First-principles data

Ge14Sb2Se19 in P1, no. 1, close pair by hybrid DFT (HSE06) => average DOS within approximately ±0.4 eV of the Fermi level 0.270 states/eV per atom
Ni3BaGe2 in P6_3/mmc, no. 194 by HSEsol => average DOS within approximately ±0.4 eV of the Fermi level 0.460 states/eV per atom
MoSe3 in Cmcm by r2SCAN+rVV10 => average DOS within approximately ±0.4 eV of the Fermi level 0.526 states/eV per atom, Voigt–Reuss–Hill shear modulus 25.74 GPa, isotropic Young's modulus in the Voigt–Reuss–Hill (VRH) scheme 63.47 GPa, Poisson's ratio (Voigt–Reuss–Hill average) 0.233
Al7AgPt5Ru2 in Cm, no. 8 by DFT (r2SCAN) (remark: doubtful: the cells may differ in a second way, such as a distortion that only some of them made, so their differences needn't come from the stated change) => average DOS within approximately ±0.4 eV of the Fermi level 0.575 states/eV per atom
AgAu2PdBa6 in R3, no. 146, Pd_i× center, 30-atom cell by hybrid DFT (HSE06) => average DOS within approximately ±0.4 eV of the Fermi level 0.544 states/eV per atom
ZnNaK2F6 in I4/m, no. 87 by HISS => average DOS within approximately ±0.4 eV of the Fermi level 0.332 states/eV per atom
NbVO4 in I-4m2, no. 119, S_O center (next to 1 Nb and 2 V), 1 in 20 by r2SCAN+D3(BJ)-ATM (remark: doubtful: the average over energy may be far from the value at the Fermi level itself, and can even change the other way) => average DOS within approximately ±0.4 eV of the Fermi level 0.280 states/eV per atom
Ni3PdPt4Ge8 in Cm, no. 8, Cu_Ni center (site 3 of 3), 1 in 6 by vdW-DF-cx => average DOS within approximately ±0.4 eV of the Fermi level 0.317 states/eV per atom
AgZn2MnS4 in I-42m, Al substituting for Zn, 1 in 8 by DFT (r2SCAN) => average DOS within approximately ±0.4 eV of the Fermi level 0.270 states/eV per atom, spin polarization near the Fermi level 94.83 %, net magnetic moment of the simulation cell (spin only) 17 μ_B, largest local spin magnetic moment μ_spin 4.067 μ_B
Ga5Co in I4/mcm, no. 140, B_i× center, 24-atom cell by DFT (LDA) => average DOS within approximately ±0.4 eV of the Fermi level 0.253 states/eV per atom
W4GeSi7 in P4mm, Al substituting for Si (site 4 of 5), 1 in 28 by DFT-PBEsol => average DOS within approximately ±0.4 eV of the Fermi level 0.173 states/eV per atom
Zn4YSr3 in P4/mmm, no. 123, V_Zn× center (5-fold site), 32-atom cell by AM05 => average DOS within approximately ±0.4 eV of the Fermi level 0.710 states/eV per atom